Computed values

compound, symmetry, system, functional, remark, result
"initially bare TiN(111), ending in Ti, after replacing 6.5 N per nm² by 3 Cl each", -, "reaction N(surface) + 3/2 Cl2(g) → 3 Cl(surface) + 1/2 N2(g), 0.93 nm² cell", rev-vdW-DF2//r2SCAN+rVV10, "not checked against measurements; a rebuilt layer, which a real surface needn't reach; its electronic state is in doubt; r2SCAN+rVV10's magnetism here may be an artefact; the slab may be too thin", mean reaction energy (from zero up to this coverage) -4.42 eV
the gas-phase dissociative electron attachment e⁻ + TiCl(NH2)3 → Ti(NH2)3 + Cl⁻, -, -, B2GP-PLYP-D3(BJ)//ωB97X-D3(BJ), not checked against measurements, thermochemical threshold energy at 0 K 1.12 eV
clean InP(001)-2×4 with mixed dimers, -, "reaction Al(CH3)3(g) → Al(CH3)2* + CH3* (dissociative adsorption; Al(CH3)2 goes to the P atom and CH3 to the In atom) at the two atoms of one dimer (bare In and bare P), 2.77 nm² cell", r2SCAN+rVV10, -, length of the new Al-P bond in the product 2.30 Å; length of the new C-In bond in the product 2.20 Å
ZrO2 with the monoclinic P21/c structure and 6.25% cationic substitution by Ti, -, "clamped to the polar phase's (111) plane at +2% biaxial strain, in its own lowest orientation, one quasi-random Zr30Ti2O64 cell", r2SCAN+rVV10, -, effective coordination number of Ti 6.0; mean bond length of Ti 2.025 Å; effective coordination number of Zr 6.7; mean bond length of Zr 2.138 Å; effective coordination number of O 3.4; mean bond length of O 2.127 Å
SiCl4_ads → SiCl3_ads + Cl_ads on silicon-terminated tetragonal MoSi2(112), -, -, rev-vdW-DF2, not checked against measurements, reaction energy (each species adsorbed separately) -1.45 eV
dipalladium silicide (Pd2Si), P-62m, -, DFT-r2SCAN, not checked against measurements, bulk ballistic conductance per area at 300 K (along [2-1-10]) 0.357 ×10¹⁵ S/m²
an O vacancy near the interface of amorphous Al2O3 on amorphous InGaZn4O7, -, "2.2 Å into the amorphous InGaZn4O7 from interface 1, at a site bonded to 4 Zn", DFT-HSE06, one site in one model; the glass itself may hold the carrier; a lower structure may be missing; this method missed its lab check; includes rebonding, mass-weighted displacement ΔQ between the charge states (+2/0) 13.3 amu^½ Å
amorphous InGaZnO4 with 6.9 OH per nm², -, "reaction O-In(NMe2)2* + H2O → O-In(NMe2)(OH)* + HNMe2 (co-reactant's ligand exchange; following O-H* + In(NMe2)3 → O-In(NMe2)2* + HNMe2; the grafted In is bonded to one O and one OH of the surface), 1.16 nm² cell", rev-vdW-DF2//r2SCAN+rVV10, r2SCAN+rVV10 missed its lab check on barriers; a barrierless path may exist; one patch of a glass that a learned potential made, "activation barrier (from the adsorbed state) 0.35 eV; transition-state energy (relative to the separated reactants) -0.29 eV; reverse barrier (from the adsorbed products) 0.99 eV; overall barrier (largest rise from any state to a later one, desorption included) 1.31 eV"